First-principles data

Formula  Space group  Theory  Result
trirutile-type Bi2MgO6  -  r2SCAN  mean atomic volume 12.7 Å^3/atom
orthorhombic Zn2ScTi2NbO10  Pbcm, no. 57  r2SCAN  formation energy per atom -2.88 eV/atom